## AgCuIn4 [I422], Ni substituting for Ag, 1 in 4
PBE results
N(E) within ~0.4 eV of EF: 0.412 states/eV per atom